[optB88-vdW//r2SCAN+rVV10] clean TiN(100), reaction C6H9* + H2 → hexyne + H* at a full inhibitor layer of 3-hexyne (bound by hexyne → C6H9* + ½ H2; 2.8 per nm²), 1.78 nm² of surface per supercell (remark: r2SCAN+rVV10 missed its lab check on layers' densities and losses): energy barrier with respect to the adsorbed state = 0.67 eV, apparent activation energy relative to the separated reactants = 0.50 eV, ΔE_rxn (separated reactants → adsorbed products) = -0.01 eV, reaction energy between isolated reactants and isolated products = 0.83 eV, byproduct desorption energy, E_des = 0.84 eV